| crystal | case | functional | remark | result |
|---|---|---|---|---|
| TiN(111)/4H-SiC(0001) contact with interfacial As_Si substitution | 3.05×10¹⁴ per cm² | r2SCAN | a lone dopant may differ; an idealized interface; this method failed its lab check on Si and Ge | ΔE(X_Si, 4H-SiC bulk) vs. main interface site 0.70 eV; energy difference between the impurity on an Si site in the fifth atomic layer of 4H-SiC and at the main interface site, E_layer 5 − E_interface 0.42 eV; energy relative to the main interface site for a dopant substituting for Si in the 3rd atomic layer of 4H-SiC 0.06 eV; E(Si site, 1st atomic layer of 4H-SiC) − E(main interface site) 0.00 eV |
| P42/m La2Pd2O5(110)/C2/c SrAl4O7(100) | - | r²SCAN+rVV10 with HSE06 band edges | - | VBO (La2Pd2O5 − SrAl4O7) 1.90 eV; CBO (La2Pd2O5 − SrAl4O7) -0.83 eV |
| CuZn(110)–Fe2P-structured Pd2Si(11−21) interface | - | r²SCAN+rVV10 | - | work of separation 2.97 J/m²; min(W_sep, 2γ_metal) 2.97 J/m²; Young's contact angle 33 deg; interface spacing 1.80 Å |
| P-31m Ta2N(10-10) contact to I-42d CuBS2(101) | - | r²SCAN+rVV10 with HSE06 band edges | this method failed a lab check: a barrier's change between two metals on one substrate | E_c − E_F at the interface 1.44 eV; E_F − E_v at the interface 1.30 eV |
| P-6m2 NbN(10-10)/C2/m Ni3Sn4(001) interface | - | r²SCAN+rVV10 | - | work of separation 1.95 J/m²; shortest interatomic distance across the interface 1.91 Å; work function of NbN minus that of Ni3Sn4 1.25 eV |
| CuPd(110)–zircon-structured HfSiO4(101) interface | - | r²SCAN+rVV10 | - | interface spacing 2.12 Å |
| F-43m BP(110)/F-43m SiC(110) | - | r²SCAN+rVV10 | - | VBO (BP − SiC) 1.50 eV |
| Pm-3n Cr3Si(100)/P6/mmm TaB2(10-12) interface | - | r²SCAN+rVV10 | - | work of separation 4.37 J/m²; shortest interatomic distance across the interface 2.12 Å; work function of Cr3Si minus that of TaB2 -0.12 eV |
| Fddd TiSi2(111)/Pnma SnS(100) interface | - | r²SCAN+rVV10 | - | shortest interatomic distance across the interface 2.28 Å; interface dipole potential 0.35 eV |
| ScSe on Ge(110) | - | r²SCAN with HSE06 band edges | this method failed its lab check | E_c − E_F at the interface 0.67 eV; E_F − E_v at the interface -0.01 eV |
| I4/mmm HfH2(101)/I4/mcm SrS2(112) interface | - | r²SCAN+rVV10 | this method failed a lab check: work of separation | work of separation 1.37 J/m² |
| Pm-3m YZn(100) on Cmcm Sr3Sn2O7(100) | - | r²SCAN+rVV10 with HSE06 band edges | this method failed a lab check: a barrier's change between two metals on one substrate | E_c − E_F at the interface -0.32 eV; E_F − E_v at the interface 4.45 eV |
| Sb(0001)–TiO2-ended cubic perovskite-structured BaTiO3(001) interface | - | r²SCAN+rVV10 with HSE06 band edges | - | E_c − E_F at the interface 0.56 eV |
| interface between crystalline Hf3NbC4 and HfO2, interfacial oxygen 2 nm⁻² | - | r²SCAN with HSE06 band edges | a learned potential made the glass; doubtful | E_F − E_v at the interface 2.957 eV |
| Ta(110) on ZrO2(100) (polar orthorhombic hafnia structure) | - | r²SCAN+rVV10 with HSE06 band edges | - | E_c − E_F at the interface 1.28 eV |
| Pa-3 PtP2(100) on Pnma CaZrO3(010) | - | r²SCAN+rVV10 | - | work of separation 1.47 J/m²; shortest interatomic distance across the interface 1.64 Å; interface dipole potential 2.15 eV |
| ErSi on InGaAs2(110) | - | r²SCAN with HSE06 band edges | this method failed a lab check: a barrier's change between two contacts on one III–V crystal; this method failed a lab check: a barrier's change between two nitrides or other such compounds on Si or Ge; 4f levels left out | E_c − E_F at the interface -0.29 eV; E_F − E_v at the interface 0.80 eV |
| amorphous Al0.8Be0.2O1.4 on 4H-SiC | - | r²SCAN with hybrid band edges | a learned potential made the glass; this method failed a lab check: barrier for electrons | electron tunneling barrier 1.216 eV |
| Tl(0001)–C40-structured TaSi2(10−11) interface | - | r²SCAN+rVV10 | - | work of separation 1.35 J/m²; min(W_sep, 2γ_metal) 0.94 J/m²; Young's contact angle 0 deg; interface spacing 2.02 Å |
| P-3m1 Pr2O3(0001)/P63mc ZnS(0001)A [4H polytype] interface | - | r²SCAN+rVV10 | - | work of separation 0.97 J/m²; shortest interatomic distance across the interface 2.01 Å; interface dipole potential -1.56 eV |
| Pmn21 AgCd2GaS4(100)/P21/c Ag2SiS3(001) interface | - | r²SCAN+rVV10 | - | work of separation 0.77 J/m²; shortest interatomic distance across the interface 2.50 Å; interface dipole potential 0.44 eV |
| K0.5Ag0.5TaO3/LaGaO3 heterojunction, strained to SrTiO3 (001) | - | a dielectric-dependent hybrid + SOC | - | VBO (K0.5Ag0.5TaO3 − LaGaO3) 0.362 eV; calculated energy gap of K0.5Ag0.5TaO3 3.496 eV; calculated energy gap of LaGaO3 5.777 eV |
| ZrZn2 on ZnTe(001) | - | r²SCAN with HSE06 band edges | this method failed its lab check | E_c − E_F at the interface 1.03 eV; E_F − E_v at the interface 0.93 eV |
| Ge0.9Zr0.1O2 on top of monolayer MoS2 | - | dielectric-dependent PBE0 | a learned potential made the glass; this method failed its lab check | calculated energy gap of the insulator 6.525 eV |